Relaxed structures from a DFT study of Rh on Al's site in InAl3As4 (P-43m)

They can include metastable forms and reference structures, such as a clean host or a free molecule. Learned potentials proposed many of the starting structures, and made any amorphous part.

A periodic cell (Al17As24In6Rh), relaxed in r2SCAN:
48
Lattice="-5.7807 -5.7807 5.7807 -5.7807 5.7807 5.7807 -5.7807 0 -11.5614" pbc="T T T"
As -7.309 -1.466 -10.02
As -10.069 -1.52 -7.25
As -7.42 1.615 -7.322
In -5.766 0.114 -5.901
Al -8.575 -2.865 -5.809
In -11.577 -5.668 -5.668
In -11.601 -0.101 -5.684
Al -8.769 2.916 -5.748
As -7.203 -1.447 -4.344
As -10.094 1.482 -4.258
As -9.928 -4.17 -4.234
As -13.108 -1.61 -4.127
Rh -11.564 -3.01 -2.892
Al -8.633 -0.01 -2.946
Al -2.891 0.008 -2.889
Al -11.566 2.904 -2.89
Al -14.496 -0.008 -2.835
As -10.02 -1.618 -1.653
As -7.207 -4.28 -1.514
As -4.266 -1.513 -1.513
As -13.037 1.483 -1.52
As -7.294 1.507 -1.532
As -10.035 4.311 -1.543
In -11.522 -0.099 -0.104
Al -8.628 -2.917 -0.042
In -5.805 -0.011 -0.025
Al -8.677 2.901 -0.022
As -10.048 1.459 1.447
As -10.035 -4.262 1.475
As -13.054 -1.514 1.469
As -7.296 -1.51 1.493
As -4.354 1.503 1.519
As -7.297 4.273 1.512
Al -11.523 2.892 2.837
Al -11.551 -2.896 2.869
Al -5.799 -2.893 2.909
Al -14.373 0.016 2.882
Al -8.672 -0.005 2.891
Al -2.97 0.016 2.903
Al -5.825 2.893 2.944
As -7.312 -4.257 4.308
As -10.05 -1.516 4.281
As -7.297 1.46 4.335
As -4.36 4.328 4.343
Al -8.718 -2.912 5.826
In -11.532 -0.013 5.803
Al -8.668 2.902 5.805
As -10.052 1.512 7.314

A periodic cell (Al17As24In6Rh, atomic moments summing to 1.4 μB), relaxed in r2SCAN:
48
Lattice="-5.7807 -5.7807 5.7807 -5.7807 5.7807 5.7807 -5.7807 0 -11.5614" pbc="T T T"
As -7.28 -1.474 -10.043
As -10.024 -1.487 -7.297
As -7.311 1.606 -7.271
In -11.564 -5.726 -5.756
Al -8.62 -2.878 -5.824
In -11.572 -0.059 -5.763
In -5.777 0.053 -5.811
Al -8.726 2.905 -5.735
As -10.039 -4.173 -4.284
As -7.257 -1.493 -4.304
As -10.085 1.468 -4.258
Rh -11.567 -2.891 -2.888
Al -14.446 -0.045 -2.878
Al -8.681 -0.046 -2.902
Al -2.892 -0.01 -2.89
Al -11.563 2.893 -2.891
Al -5.813 2.888 -2.898
As -7.257 -4.268 -1.486
As -10.038 -1.606 -1.496
As -4.268 -1.516 -1.5
As -13.042 1.472 -1.522
As -7.315 1.487 -1.516
As -10.061 4.303 -1.52
Al -8.63 -2.911 0.047
In -11.55 -0.056 -0.023
In -5.795 -0.01 -0.014
Al -8.685 2.896 -0.017
As -10.057 -4.273 1.52
As -13.099 -1.483 1.515
As -7.266 -1.501 1.529
As -10.057 1.489 1.483
As -4.308 1.513 1.488
As -7.294 4.268 1.5
Al -5.753 -2.892 2.898
Al -8.673 0.002 2.89
Al -14.457 0.058 2.901
Al -2.886 0.058 2.878
Al -11.549 2.889 2.878
Al -5.8 2.887 2.905
As -7.288 -4.272 4.261
As -10.077 -1.506 4.251
As -7.29 1.486 4.302
As -4.308 4.284 4.303
Al -8.713 -2.912 5.736
In -11.547 -0.011 5.79
Al -8.661 2.896 5.8
As -7.309 -1.603 7.278
As -10.032 1.487 7.297

A periodic cell (Al17As24In6Rh, charge +2), relaxed in r2SCAN:
48
Lattice="-5.7807 -5.7807 5.7807 -5.7807 5.7807 5.7807 -5.7807 0 -11.5614" pbc="T T T"
As -7.274 1.558 -7.329
Al -8.66 -2.825 -5.798
In -11.543 -0.004 -5.785
In -5.722 0.014 -5.797
Al -8.688 2.95 -5.76
As -7.27 -1.481 -4.296
As -10.064 1.511 -4.291
As -10.089 -4.209 -4.215
As -13.041 -1.56 -4.211
Al -8.651 0.028 -2.952
Rh -11.57 -2.89 -2.878
Al -2.891 -0.013 -2.891
Al -11.565 2.902 -2.89
Al -5.783 2.885 -2.873
Al -14.472 0.023 -2.828
As -10.08 -1.562 -1.569
As -7.251 -4.277 -1.501
As -15.856 -1.483 -1.481
As -4.269 -1.517 -1.515
As -13.07 1.518 -1.487
As -7.301 1.493 -1.508
As -10.046 4.265 -1.507
Al -8.644 -2.947 0.011
In -11.585 -0.002 -0.003
In -5.788 -0.025 -0.025
In -0.058 0.018 0.013
Al -8.663 2.88 0.005
As -10.057 -4.268 1.515
As -13.067 -1.487 1.518
As -7.294 -1.509 1.489
As -1.516 -1.512 1.507
As -10.041 1.477 1.49
As -4.314 1.506 1.502
As -7.291 4.268 1.51
Al -2.91 0.001 2.831
Al -5.779 -2.899 2.87
Al -8.67 -0.022 2.889
Al -11.546 2.884 2.867
Al -5.801 2.888 2.913
Al -14.438 0.003 2.951
As -7.288 -4.267 4.265
As -10.045 -1.512 4.286
As -4.282 -1.492 4.265
As -7.302 1.478 4.29
Al -8.697 -2.946 5.77
In -11.55 -0.026 5.797
Al -8.679 2.879 5.775
As -10.042 1.491 7.286

A periodic cell (Al17As24In6Rh, charge -2), relaxed in r2SCAN:
48
Lattice="-5.7807 -5.7807 5.7807 -5.7807 5.7807 5.7807 -5.7807 0 -11.5614" pbc="T T T"
As -7.267 -1.437 -10.027
Al -8.632 0.125 -8.628
As -9.976 -1.478 -7.28
As -7.289 1.718 -7.291
Al -8.605 -2.944 -5.81
In -5.86 0.108 -5.832
In -11.499 -5.671 -5.714
In -11.6 -0.127 -5.731
Al -8.754 2.838 -5.734
As -7.258 -1.5 -4.296
As -10.071 -4.061 -4.25
As -10.113 1.425 -4.223
Al -5.782 -2.878 -2.884
Rh -11.573 -2.731 -2.881
Al -8.713 -0.105 -2.85
Al -2.901 -0.006 -2.879
Al -11.572 2.88 -2.881
Al -5.86 2.909 -2.926
As -7.274 -4.249 -1.46
As -4.277 -1.506 -1.473
As -13.028 1.426 -1.539
As -7.333 1.498 -1.513
As -10.091 4.341 -1.517
As -9.987 -1.661 -1.423
In -11.535 -0.121 -0.033
In -5.813 0.012 0.008
Al -8.714 2.92 -0.025
Al -8.615 -2.885 0.119
As -10.078 -4.282 1.54
As -13.164 -1.473 1.513
As -10.082 1.507 1.485
As -4.306 1.531 1.484
As -7.303 4.279 1.495
As -7.241 -1.482 1.592
Al -5.725 -2.873 2.943
Al -8.681 0.046 2.901
Al -14.508 0.126 2.867
Al -5.801 2.901 2.906
As -10.121 -1.486 4.207
As -7.286 -4.28 4.263
As -7.279 1.505 4.319
As -4.321 4.278 4.314
Al -8.749 -2.884 5.684
In -11.545 0.012 5.792
Al -8.645 2.919 5.828
As -7.375 -1.658 7.223
As -10.028 1.498 7.315
Al -8.649 -0.105 8.649

A periodic cell (Al17As24In6Rh, charge -2, atomic moments summing to 1.4 μB), relaxed in r2SCAN:
48
Lattice="-5.7807 -5.7807 5.7807 -5.7807 5.7807 5.7807 -5.7807 0 -11.5614" pbc="T T T"
As -7.294 -1.477 -10.034
Al -8.705 0.005 -8.612
As -7.356 1.547 -7.303
As -10.069 -1.53 -7.245
Al -8.629 -2.93 -5.773
In -5.828 0.051 -5.849
Al -8.716 2.849 -5.787
In -11.514 -5.731 -5.716
In -11.613 -0.068 -5.709
As -9.984 -4.238 -4.257
As -7.259 -1.49 -4.286
As -10.08 1.481 -4.255
As -13.083 -1.563 -4.2
Rh -11.565 -2.976 -2.898
Al -5.78 -2.886 -2.903
Al -8.672 -0.02 -2.868
Al -2.891 0.018 -2.889
Al -11.564 2.882 -2.89
As -10.046 -1.573 -1.584
As -7.268 -4.279 -1.508
As -4.277 -1.498 -1.505
As -13.046 1.483 -1.524
As -7.277 1.529 -1.517
As -10.049 4.3 -1.526
In -11.507 -0.068 -0.078
Al -8.67 -2.855 -0.032
In -5.796 0.01 0.001
Al -8.682 2.91 -0.014
As -10.045 -4.279 1.473
As -13.053 -1.528 1.461
As -7.289 -1.496 1.521
As -10.065 1.506 1.485
As -4.297 1.503 1.512
As -7.287 4.287 1.504
Al -14.418 0.002 2.833
Al -11.55 -2.886 2.854
Al -5.799 -2.884 2.926
Al -8.674 0.029 2.892
Al -5.789 2.894 2.904
As -7.3 -4.277 4.311
As -10.057 -1.502 4.259
As -7.282 1.506 4.299
As -4.305 4.286 4.285
Al -8.676 -2.854 5.816
In -11.545 0.01 5.778
Al -8.663 2.911 5.798
As -10.07 1.531 7.3
Al -8.677 -0.017 8.65

A periodic cell (Al17As24In6Rh, charge -4), relaxed in r2SCAN:
48
Lattice="-5.7807 -5.7807 5.7807 -5.7807 5.7807 5.7807 -5.7807 0 -11.5614" pbc="T T T"
As -7.282 -1.465 -10.037
Al -8.669 0.014 -8.566
As -7.266 1.562 -7.343
As -10.071 -1.534 -7.228
In -5.912 0.024 -5.806
Al -8.665 2.796 -5.822
Al -8.697 -2.983 -5.722
As -10.083 1.487 -4.257
As -10.09 -4.224 -4.205
As -13.036 -1.589 -4.2
As -7.328 -1.524 -4.225
Rh -11.561 -2.91 -2.875
Al -5.823 -2.874 -2.856
Al -2.903 0.032 -2.881
Al -11.572 2.867 -2.882
Al -8.727 -0.017 -2.805
As -10.086 -1.576 -1.552
As -7.322 -4.269 -1.488
As -4.298 -1.473 -1.486
As -13.061 1.487 -1.506
As -7.282 1.561 -1.495
As -10.081 4.31 -1.504
In -11.495 -0.054 -0.055
Al -8.714 -2.811 -0.003
In -17.231 0.021 0.038
In -5.803 0.044 0.029
Al -8.702 2.939 0.002
As -10.074 -4.284 1.489
As -13.071 -1.532 1.463
As -4.258 1.512 1.509
As -10.091 1.563 1.528
As -7.285 4.309 1.508
As -7.292 -1.469 1.56
Al -14.475 0.011 2.807
Al -11.561 -2.86 2.855
Al -5.799 -2.864 2.947
Al -8.681 0.083 2.902
Al -5.761 2.904 2.878
As -10.066 -1.471 4.246
As -7.29 -4.288 4.309
As -7.275 1.566 4.277
Al -8.641 -2.811 5.804
In -11.563 0.04 5.769
Al -8.663 2.94 5.803
In -5.87 -0.057 5.851
As -10.081 1.555 7.296
Al -8.628 -0.021 8.598
As -10.034 -1.526 10.022

A periodic cell (Al17As24In6Rh, charge -3, atomic moments summing to 0.7 μB), relaxed in r2SCAN:
48
Lattice="-5.7807 -5.7807 5.7807 -5.7807 5.7807 5.7807 -5.7807 0 -11.5614" pbc="T T T"
As -7.272 -1.454 -10.036
Al -8.652 0.062 -8.601
As -10.019 -1.515 -7.257
As -7.282 1.617 -7.313
Al -8.643 -2.976 -5.773
In -5.882 0.058 -5.817
Al -8.708 2.804 -5.778
In -11.47 -5.724 -5.737
As -7.29 -1.519 -4.266
As -10.069 -4.164 -4.239
As -10.097 1.45 -4.24
Al -5.8 -2.879 -2.872
Rh -11.568 -2.846 -2.887
Al -2.898 0.015 -2.882
Al -11.568 2.872 -2.885
Al -8.713 -0.066 -2.831
As -7.297 -4.261 -1.474
As -10.036 -1.607 -1.491
As -4.284 -1.491 -1.484
As -13.036 1.452 -1.531
As -7.303 1.526 -1.505
As -10.081 4.323 -1.514
In -11.512 -0.087 -0.042
In -5.803 0.025 0.017
Al -8.704 2.927 -0.014
Al -8.664 -2.838 0.052
As -10.07 -4.284 1.507
As -13.113 -1.51 1.484
As -10.081 1.535 1.505
As -4.277 1.522 1.492
As -7.292 4.292 1.5
As -7.262 -1.477 1.575
Al -14.482 0.062 2.833
Al -11.598 -2.872 2.851
Al -5.762 -2.873 2.943
Al -8.679 0.06 2.901
Al -5.778 2.902 2.888
As -10.096 -1.482 4.223
As -7.287 -4.283 4.29
As -7.276 1.536 4.294
As -4.281 4.258 4.276
Al -8.691 -2.837 5.745
In -5.836 -0.09 5.829
In -11.552 0.024 5.779
Al -8.652 2.928 5.813
As -7.314 -1.603 7.281
As -10.054 1.526 7.302
Al -8.642 -0.064 8.622

A periodic cell (Al17As24In6Rh, charge -1, atomic moments summing to 0.7 μB), relaxed in r2SCAN:
48
Lattice="-5.7807 -5.7807 5.7807 -5.7807 5.7807 5.7807 -5.7807 0 -11.5614" pbc="T T T"
As -7.282 -1.436 -10.029
As -10.035 -1.494 -7.288
As -7.414 1.644 -7.224
Al -8.56 -2.885 -5.869
In -5.809 0.109 -5.842
In -11.536 -5.674 -5.727
In -11.603 -0.104 -5.719
Al -8.782 2.9 -5.692
As -9.931 -4.143 -4.34
As -7.241 -1.479 -4.319
As -13.041 -1.668 -4.208
As -10.113 1.457 -4.233
Rh -11.564 -3.121 -2.894
Al -14.42 -0.081 -2.889
Al -8.707 -0.081 -2.891
Al -2.893 0.004 -2.889
Al -11.563 2.907 -2.892
Al -5.811 2.885 -2.902
As -10.085 -1.673 -1.573
As -13.011 1.459 -1.55
As -7.245 -4.257 -1.487
As -4.268 -1.507 -1.498
As -7.332 1.488 -1.525
As -10.062 4.343 -1.533
In -11.517 -0.101 -0.068
Al -8.652 -2.88 0.009
In -5.804 0.007 -0.013
Al -8.697 2.915 -0.027
As -10.05 -4.264 1.509
As -13.087 -1.489 1.506
As -7.272 -1.497 1.522
As -10.062 1.485 1.466
As -4.319 1.524 1.489
As -7.295 4.277 1.5
Al -5.758 -2.893 2.903
Al -8.673 0.016 2.893
Al -14.427 0.076 2.865
Al -2.916 0.077 2.916
Al -11.545 2.897 2.864
Al -5.804 2.894 2.917
As -7.298 -4.262 4.273
As -10.075 -1.503 4.258
As -7.285 1.485 4.321
As -4.325 4.297 4.317
Al -8.693 -2.878 5.775
In -11.538 0.007 5.793
Al -8.651 2.915 5.814
As -10.016 1.489 7.312

A periodic cell (Al17As24In6Rh, charge -1, atomic moments summing to 2.1 μB), relaxed in r2SCAN:
48
Lattice="-5.7807 -5.7807 5.7807 -5.7807 5.7807 5.7807 -5.7807 0 -11.5614" pbc="T T T"
As -7.295 -1.486 -10.045
Al -8.683 0.01 -8.641
As -10.072 -1.504 -7.263
As -7.303 1.52 -7.285
In -11.542 -5.763 -5.756
Al -8.684 -2.901 -5.76
In -5.814 0.016 -5.79
Al -8.68 2.878 -5.779
As -7.297 -1.495 -4.262
As -10.074 1.51 -4.264
As -10.065 -4.257 -4.25
As -13.079 -1.508 -4.249
Rh -11.574 -2.886 -2.875
Al -5.799 -2.88 -2.88
Al -8.685 0.01 -2.87
Al -2.899 0.017 -2.88
Al -11.573 2.896 -2.88
As -7.293 -4.271 -1.49
As -10.058 -1.51 -1.512
As -4.287 -1.494 -1.497
As -13.071 1.511 -1.495
As -7.289 1.528 -1.496
As -10.065 4.29 -1.499
Al -8.683 -2.865 0.004
In -11.547 -0.01 -0.015
In -5.794 0.012 0.009
Al -8.684 2.909 0.007
As -10.064 -4.272 1.504
As -13.07 -1.499 1.5
As -7.295 -1.489 1.525
As -10.07 1.523 1.514
As -4.287 1.511 1.512
As -7.291 4.291 1.514
Al -11.566 -2.878 2.884
Al -5.796 -2.879 2.915
Al -14.46 0.011 2.879
Al -8.681 0.024 2.9
Al -5.784 2.902 2.9
As -7.297 -4.271 4.297
As -10.064 -1.494 4.274
As -7.292 1.523 4.288
Al -8.676 -2.865 5.798
In -11.562 0.011 5.786
In -5.811 -0.01 5.81
Al -8.677 2.909 5.795
As -10.072 1.527 7.296
Al -8.675 0.009 8.669
As -10.062 -1.498 10.062

A periodic cell (Al17As24In6Rh, charge +1, atomic moments summing to 0.7 μB), relaxed in r2SCAN:
48
Lattice="-5.7807 -5.7807 5.7807 -5.7807 5.7807 5.7807 -5.7807 0 -11.5614" pbc="T T T"
As -10.066 -1.506 -7.271
As -7.344 1.581 -7.331
In -5.738 0.062 -5.853
Al -8.623 -2.848 -5.798
Al -8.724 2.932 -5.759
In -11.604 -5.717 -5.716
In -11.572 -0.053 -5.732
As -7.233 -1.464 -4.324
As -10.077 1.498 -4.278
As -10.01 -4.197 -4.221
As -13.097 -1.575 -4.179
Al -8.636 0.013 -2.954
Rh -11.567 -2.92 -2.886
Al -2.891 -0.005 -2.89
Al -11.565 2.902 -2.89
Al -5.774 2.884 -2.895
Al -14.491 0.013 -2.827
As -10.03 -1.581 -1.599
As -7.224 -4.279 -1.51
As -4.267 -1.516 -1.513
As -13.054 1.502 -1.501
As -7.295 1.5 -1.521
As -10.038 4.285 -1.528
In -11.553 -0.051 -0.054
Al -8.625 -2.935 -0.011
In -5.798 -0.019 -0.025
Al -8.667 2.89 -0.01
As -10.043 -4.265 1.494
As -13.06 -1.502 1.492
As -7.293 -1.509 1.495
As -1.524 -1.491 1.526
As -10.043 1.466 1.464
As -4.339 1.502 1.512
As -7.293 4.269 1.512
Al -11.53 2.888 2.849
Al -5.791 -2.896 2.893
Al -14.4 0.008 2.916
Al -8.672 -0.015 2.89
Al -2.943 0.007 2.866
Al -5.816 2.889 2.931
As -7.303 -4.263 4.287
As -10.05 -1.514 4.281
As -7.302 1.466 4.317
As -4.331 4.313 4.323
Al -8.717 -2.933 5.794
In -11.54 -0.02 5.801
Al -8.677 2.889 5.793
As -10.051 1.502 7.303

A periodic cell (Al17As24In6Rh, charge -3, atomic moments summing to 0.7 μB), relaxed in r2SCAN with forces of up to 0.13 eV/Å left:
48
Lattice="-5.7807 -5.7807 5.7807 -5.7807 5.7807 5.7807 -5.7807 0 -11.5614" pbc="T T T"
Al -8.663 0.11 -8.594
As -7.193 1.705 -7.442
As -10.023 -1.498 -7.264
In -5.879 0.102 -5.877
Al -8.676 2.865 -5.881
Al -8.63 -2.938 -5.798
In -11.536 -5.707 -5.679
In -11.207 -0.641 -5.096
As -7.28 -1.452 -4.298
As -10.02 1.536 -4.26
As -10.069 -4.139 -4.227
Rh -11.574 -2.54 -3.144
Al -5.798 -2.843 -2.904
Al -2.917 0.05 -2.886
Al -11.562 2.904 -2.911
Al -8.636 0.058 -2.834
As -9.998 -1.529 -1.579
As -7.284 -4.251 -1.498
As -4.275 -1.486 -1.498
As -13.023 1.475 -1.53
As -7.24 1.568 -1.474
As -10.072 4.326 -1.519
In -11.483 -0.061 -0.056
Al -8.687 -2.836 -0.004
In -5.802 -0.015 0.037
Al -8.69 2.943 -0.006
As -13.114 -1.475 1.441
As -10.088 -4.255 1.481
As -1.544 -1.454 1.543
As -10.067 1.548 1.504
As -4.343 1.517 1.52
As -7.31 4.316 1.518
As -7.344 -1.461 1.553
Al -11.606 -2.831 2.825
Al -14.48 0.065 2.834
Al -5.829 -2.81 2.946
Al -8.634 0.132 2.964
Al -5.868 2.881 2.958
As -10.126 -1.445 4.194
As -7.319 -4.248 4.315
As -4.354 4.323 4.299
As -7.153 1.41 4.445
Al -8.825 -2.874 5.717
In -11.557 0.029 5.798
Al -8.619 2.881 5.762
As -7.697 -1.448 7.218
As -10.129 1.613 7.303
Al -8.783 0.07 8.683

A periodic cell (Al17As24In6Rh, charge -3, atomic moments summing to 0.7 μB), relaxed in r2SCAN with forces of up to 0.12 eV/Å left:
48
Lattice="-5.7807 -5.7807 5.7807 -5.7807 5.7807 5.7807 -5.7807 0 -11.5614" pbc="T T T"
As -7.262 -1.47 -10.055
Al -8.63 0.041 -8.626
As -10.013 -1.521 -7.29
As -7.307 1.638 -7.314
As -10.052 4.243 -7.217
In -5.891 0.061 -5.822
In -11.461 -5.679 -5.713
Al -8.729 -2.968 -5.706
Al -8.755 2.79 -5.72
As -7.325 -1.494 -4.247
As -10.12 1.433 -4.179
As -10.214 -4.07 -4.106
Al -2.894 0.001 -2.921
Al -5.826 -2.832 -2.826
Rh -11.845 -2.436 -2.797
Al -8.738 -0.065 -2.781
Al -11.61 2.869 -2.84
Al -13.659 -0.788 -2.396
As -7.315 -4.264 -1.468
As -4.276 -1.457 -1.484
As -7.318 1.531 -1.496
As -10.091 4.313 -1.496
As -10.083 -1.526 -1.367
As -13.067 1.462 -1.44
In -5.817 0.018 0.026
Al -8.686 2.942 0.008
Al -8.673 -2.85 0.062
In -11.491 0.039 0.108
As -10.101 -4.275 1.507
As -13.155 -1.476 1.504
As -4.273 1.513 1.491
As -7.249 4.317 1.471
As -7.295 -1.467 1.579
As -10.046 1.61 1.599
Al -5.717 -2.896 2.832
Al -11.636 -2.849 2.85
Al -14.544 0.098 2.849
Al -8.668 0.064 2.938
Al -5.756 2.924 2.889
As -7.253 -4.316 4.21
As -10.141 -1.468 4.211
As -7.273 1.579 4.301
Al -8.756 -2.953 5.608
In -5.785 -0.037 5.762
In -11.468 0.127 5.838
Al -8.73 2.901 5.853
As -7.473 -1.528 6.96
As -9.934 1.475 7.406

A periodic cell (Al35As48In12Rh), relaxed in r2SCAN:
96
Lattice="5.7807 11.5614 5.7807 5.7807 5.7807 -11.5614 -5.7807 11.5614 -5.7807" pbc="T T T"
As 1.518 18.955 -15.681
Al 2.895 11.569 -14.441
Al -0.003 14.483 -14.443
Al 2.92 17.359 -14.405
As 1.505 15.859 -13.05
As 4.291 13.046 -13.033
In -0.024 11.596 -11.568
Al 2.889 14.462 -11.557
In -0.022 17.449 -11.643
In 5.794 5.894 -11.465
In 5.752 11.498 -11.482
Al 2.976 20.213 -11.526
As 1.473 13.103 -10.054
As 4.295 15.835 -10.061
As -1.509 15.9 -10.099
As 1.519 18.855 -10.069
As 4.131 9.981 -10.042
As 7.299 13.033 -10.034
As 4.302 21.643 -10.041
As 7.296 24.656 -10.032
Rh 5.777 8.833 -8.709
Al -2.907 11.583 -8.657
Al 2.822 11.566 -8.682
Al 5.786 14.435 -8.674
Al -0.028 14.504 -8.683
Al 2.889 17.333 -8.689
Al 5.778 20.24 -8.676
Al 2.883 23.129 -8.678
Al 8.687 17.338 -8.648
As 4.296 7.416 -7.431
As 7.392 9.932 -7.309
As 1.451 10.076 -7.289
As 4.27 13.038 -7.314
As -1.531 13.103 -7.277
As 1.514 15.838 -7.289
As 7.278 15.835 -7.287
As 4.252 18.864 -7.307
As 10.044 18.872 -7.263
As 1.492 21.632 -7.293
As 7.243 21.649 -7.309
As 4.25 24.66 -7.3
In 5.813 11.488 -5.875
Al 2.876 2.92 -5.787
Al -2.896 8.698 -5.762
Al 2.884 8.709 -5.827
In -0.024 11.59 -5.769
Al 2.897 14.429 -5.795
Al 8.673 14.461 -5.78
In 5.741 17.337 -5.808
In 0.036 17.377 -5.788
Al 8.574 20.234 -5.816
Al 2.882 20.253 -5.787
Al -2.882 14.492 -5.734
As 1.519 7.292 -4.302
As -1.5 10.067 -4.255
As 4.29 10.057 -4.31
As 7.277 13.04 -4.32
As 1.522 13.062 -4.272
As 4.259 15.832 -4.287
As -1.443 15.856 -4.277
As 10.055 15.861 -4.281
As 1.517 18.882 -4.254
As 7.226 18.852 -4.295
As 4.253 21.649 -4.28
Al -0.004 2.902 -2.867
Al 2.883 5.79 -2.888
Al 0.016 8.662 -2.882
Al 5.788 8.675 -2.911
Al 2.911 11.547 -2.903
Al 5.783 14.445 -2.923
Al 0.035 14.455 -2.878
Al -2.841 17.316 -2.881
Al 2.889 17.344 -2.887
Al 8.656 17.379 -2.932
Al 5.743 20.245 -2.9
Al 0.01 20.267 -2.86
As 1.501 4.287 -1.48
As 4.284 7.294 -1.516
As 1.538 10.037 -1.503
As -1.443 13.06 -1.482
As 4.276 13.079 -1.518
As 1.518 15.85 -1.487
As 7.28 15.86 -1.532
As -1.496 18.863 -1.497
As 4.25 18.868 -1.502
As 1.488 21.681 -1.448
Al 2.903 8.647 0.016
In 0.056 11.547 0.016
In 5.778 11.579 0.003
Al 2.905 14.458 0.011
In 0.019 17.369 0.015
In 5.77 17.354 -0.012
As 4.282 10.06 1.511
As 1.532 13.074 1.528
As 7.281 13.094 1.511
As 4.284 15.85 1.513

A periodic cell (Al35As48In12Rh, charge +2), relaxed in r2SCAN:
96
Lattice="5.7807 11.5614 5.7807 5.7807 5.7807 -11.5614 -5.7807 11.5614 -5.7807" pbc="T T T"
As 1.479 18.904 -15.797
Al 2.893 17.336 -14.401
As 4.269 13.053 -13.054
As 1.496 15.826 -13.054
As 4.256 24.611 -13.067
In -0.009 11.569 -11.557
In 0.022 17.349 -11.553
Al 2.898 20.194 -11.552
Al 2.895 14.45 -11.543
As 7.286 13.083 -10.053
As -1.516 15.842 -10.065
As 4.282 15.843 -10.058
As 4.274 21.62 -10.068
As 4.342 9.985 -9.976
As 1.521 13.046 -10.044
As 1.502 18.85 -10.045
As 7.291 24.625 -10.037
Rh 5.781 8.631 -8.652
Al 0.006 14.464 -8.662
Al 5.784 14.467 -8.668
Al 2.897 17.335 -8.667
Al 8.665 17.336 -8.675
Al 0.003 20.235 -8.658
Al 5.784 20.227 -8.666
Al 2.89 23.103 -8.669
Al 8.673 23.105 -8.664
Al 5.779 26.003 -8.668
Al 2.888 11.566 -8.609
As 7.236 10.004 -7.35
As 4.282 7.331 -7.321
As 1.482 10.063 -7.278
As -1.524 13.071 -7.285
As 4.277 13.087 -7.284
As 1.508 15.841 -7.281
As 7.285 15.845 -7.28
As 4.259 18.864 -7.292
As 1.5 21.617 -7.277
As 7.293 21.622 -7.259
As 4.268 24.627 -7.296
Al -2.901 8.67 -5.765
Al 2.87 8.727 -5.762
In -0.008 11.591 -5.767
In 5.75 11.574 -5.78
Al 8.664 14.446 -5.792
Al -2.877 14.511 -5.797
Al 2.889 14.466 -5.767
In 0.014 17.368 -5.784
In 5.764 17.353 -5.797
In 11.527 17.351 -5.785
Al 2.885 20.239 -5.771
Al 8.663 20.186 -5.778
As 1.5 7.289 -4.291
As -1.514 10.073 -4.279
As 4.286 10.059 -4.268
As 1.519 13.07 -4.271
As 7.299 13.05 -4.283
As -1.484 15.837 -4.279
As 4.282 15.849 -4.275
As 10.061 15.828 -4.28
As 1.512 18.856 -4.257
As 7.27 18.854 -4.265
As 4.269 21.629 -4.271
Al 2.894 5.8 -2.897
Al 0.002 8.687 -2.88
Al 2.897 11.571 -2.882
Al 0.018 14.453 -2.886
Al 5.781 14.452 -2.905
Al 2.888 17.337 -2.882
Al 8.654 17.326 -2.935
Al -0.014 20.232 -2.89
Al 5.758 20.238 -2.886
Al 2.877 23.122 -2.89
As 1.497 4.288 -1.514
As 4.269 7.293 -1.507
As 1.509 10.065 -1.504
As -1.497 13.074 -1.509
As 4.28 13.079 -1.507
As 1.508 15.837 -1.499
As 7.287 15.845 -1.504
As 4.256 18.863 -1.505
As 1.497 21.623 -1.484
In 0.034 5.796 0.001
Al 2.897 8.683 -0.005
In 0.013 11.568 0.012
In 5.78 11.57 0.001
Al 8.669 14.446 -0.009
Al 2.896 14.454 0.001
In 0.007 17.346 0.002
In 5.763 17.35 -0.011
As 4.274 10.06 1.506
As 1.516 13.076 1.512
As 7.288 13.075 1.509
As 4.279 15.84 1.503
Al 2.899 5.785 2.836
Al 5.782 14.457 2.879
As 4.275 13.076 4.264
